Computed values

1. Si, substitutional Au impurity paired with a vanadium interstitial defect, charge 0, spin 1, about C3v symmetry, nucleus: Si with 4 Si at 2.36 to 2.42 Å and 1 V at 2.74 Å, 2.74 Å from the atom with the most spin, mean of 3 alike: HSE06 Voronoi atomic spin population ρ 0.064 electrons, integrated p spin density inside the atomic PAW sphere 0.016 electrons, d contribution to the site's PAW-sphere spin magnetisation 0.002 electrons
2. monoclinic HfO2 (space group P21/c), Nb on Hf's site next to Y on Hf's site, charge +1, spin 1/2, about C1 symmetry, nucleus: Y with 7 O at 2.16 to 2.37 Å, part of the defect, 2.37 Å from the atom with the most spin: DD-PBE0 on HSE06 geometries Voronoi atomic spin population ρ -0.004 electrons
3. hexagonal La$_2$O$_3$ (space group P$\bar{3}$m1), vanadium atom occupying a La lattice site, charge +1, spin 1/2, about Cs symmetry, nucleus: La with 7 O at 2.36 to 2.64 Å, 4.0 Å from the atom with the most spin, mean of 2 alike: HSE06 Voronoi atomic spin population ρ 0.000 electrons
4. Si$_2$N$_2$O (space group Cmc2$_1$), N-on-O antisite defect paired with a N-on-O antisite defect (NO–NO), charge +1, spin 1/2, about Cs symmetry, nucleus: Si with 4 N at 1.69 to 1.84 Å, 1.84 Å from the atom with the most spin, mean of 2 alike: DD-PBE0 on HSE06 geometries Voronoi atomic spin population ρ 0.004 electrons
5. 3C-SiC, P atom occupying a Si lattice site paired with a Si vacancy (PSi–VSi), 3C polytype, charge 0, spin 3/2, about Cs symmetry, nucleus: P with 4 C at 1.75 to 1.84 Å, part of the defect, 4.91 Å from the atom with the most spin: r2SCAN on HSE06 geometries Voronoi atomic spin population ρ 0.007 electrons
6. gallium arsenide GaAs, Si atom occupying a Ga lattice site paired with a Ga vacancy (SiGa–VGa), charge 0, spin 1, about C1 symmetry, nucleus: As with 1 Si at 2.36 Å and 2 Ga at 2.46 to 2.48 Å, 3.9 Å from the atom with the most spin: DD-PBE0 on HSE06 geometries (remark: the ground state is unsure) Voronoi atomic spin population ρ 0.066 electrons
7. alpha-quartz SiO2 (space group P3221), S on O's site next to Sn on Si's site, charge -1, spin 1/2, about C1 symmetry, nucleus: Sn with 3 O at 1.98 to 2.01 Å and 1 S at 2.49 Å, part of the defect and with the most spin: PBEsol on HSE06 geometries Voronoi atomic spin population ρ 0.364 electrons
8. hafnium zirconium oxide HfZrO$_4$ (space group Pc), Al atom occupying a Zr lattice site paired with a Ta atom occupying a Hf lattice site (AlZr–TaHf), polar orthorhombic phase, Hf and Zr in alternate (001) planes, charge -1, spin 1/2, about C1 symmetry, nucleus: Zr with 7 O at 2.05 to 2.31 Å, 3.43 Å from the atom with the most spin: PBEsol on HSE06 geometries Voronoi atomic spin population ρ 0.015 electrons